Calculated properties

PBEsol on HSE06 geometries predicts that substitutional Be (Be_Si) in silicon (Si) (charge -1, spin 1/2, about C3v symmetry, nucleus: Si with 4 Si at 2.36 to 2.38 Å, 5.77 Å from the atom with the most spin, mean of 3 alike) (remark: probably depends on the cell's size) has a N↑ − N↓ in the atom's Voronoi cell of 0.025 electrons.